Calculated properties

P-4m2 AlGaAs2(100) [zincblende (110)]/F-43m aluminum arsenide (110) | HSE06 (remark: not checked against measurements) | valence band discontinuity ΔE_v (positive if higher in AlGaAs2) 0.27 eV | conduction band discontinuity ΔE_c (positive if higher in AlGaAs2) 0.06 eV
P-4m2 InGaSb2(001) [zincblende (100)]/P-43n silver phosphate (100) | r²SCAN+rVV10 with HSE06 band edges | valence band discontinuity ΔE_v (positive if higher in InGaSb2) 1.73 eV | conduction band discontinuity ΔE_c (positive if higher in InGaSb2) 0.08 eV
P4mm PbTiO3(100) on Pm-3m RbAu(110) | r²SCAN+rVV10 with HSE06 band edges | valence band discontinuity ΔE_v (positive if higher in PbTiO3) -2.34 eV | conduction band discontinuity ΔE_c (positive if higher in PbTiO3) 0.33 eV
Pnma Ca2Sn(001) on P-3m1 CaMg2N2(0001) | r²SCAN+rVV10 with HSE06 band edges | valence band discontinuity ΔE_v (positive if higher in Ca2Sn) 1.95 eV | conduction band discontinuity ΔE_c (positive if higher in Ca2Sn) -0.97 eV